First-principles data

When a Si vacancy near the interface of SiO2 on relaxed Si0.75Ge0.25(001) (7.9 Å into the Si0.75Ge0.25 from interface 1, at a site bonded to 1 Ge + 3 Si) is calculated with HSE06 hybrid DFT (remark: one site in one model; one charge is only metastable; this method missed its lab check), the transition level above valence band of Si0.75Ge0.25 (+2/+1) is -0.30 eV, the transition level below conduction band of Si0.75Ge0.25 (+2/+1) is 1.31 eV, the transition level above valence band of amorphous SiO2 (+2/+1) is 3.86 eV, the transition level below conduction band of amorphous SiO2 (+2/+1) is 3.61 eV, the transition level above valence band of Si0.75Ge0.25 (+1/0) is -0.04 eV and the transition level below conduction band of Si0.75Ge0.25 (+1/0) is 1.05 eV.
We ran r2SCAN meta-GGA on interstitial hydrogen close to the interface of a HfO2/SiO2 bilayer on (001)-oriented Si0.75Ge0.25 biaxially strained to the Si lattice constant (0.3 Å into the amorphous SiO2 from interface 4, the lower (001) face of Si0.75Ge0.25 against SiO2, bonded to 1 O at charge +1, bonded to 1 Si at charge -1) (remark: one site in one model; a metastable level in HSE06; its rebonding leaves an atom further out short of a bond; its depth differs with its charge; the same calculation in HSE06 missed its lab check) and found that its transition level above valence band of Si0.75Ge0.25 (+1/0) is 0.57 eV.
We ran TASK on N on Si's site near the interface of pseudomorphic Si0.75Ge0.25 on Si(001) (0.3 Å into the Si from interface 1, at a site bonded to 4 Si) (remark: one site in one model; the same calculation in HSE06 missed its lab check) and found that its transition level above valence band of Si0.75Ge0.25 (0/-1) is 0.52 eV.